Simulation summary

Cd₅STe₄ (#160) | MS-B86bl (remark: doubtful: it includes the strain energy of another functional's geometry) | formation energy: -0.45 eV per atom
BAl₂As₂Sb (#6) | MACE-MPA-0 (machine-learned potential) | bulk modulus: 77 GPa
HgSnAsSb (R3m) | optB88-vdW | density of states within about 0.2 eV of the Fermi level: 0.136 states/eV per atom
InPd₇ (#139), uniaxially strained by +3% along [100] | HSE06 | density of states within about 0.2 eV of the Fermi level: 0.737 states/eV per atom | energy relative to the unstrained cell: 0.546 meV/atom | uniaxial stress, positive in tension: 0.518 GPa
Ga₃Co₂Ni (#123) | HSE06 (remark: without LO-TO splitting) | highest zone-center phonon: 255 cm⁻¹
In₃TlBa₄Sb₄ (#8) | PBEsol (remark: doubtful) | electron effective mass: 0.42 electron masses
Ag₂BaSiS₂Te₂ (#5), +0.8% equibiaxial strain in (001) | WC | computed smallest direct gap: 0.863 eV
AgYSe₂ (#12) | r²SCAN+D3(BJ)-ATM (remark: doubtful) | electron effective mass: 0.83 electron masses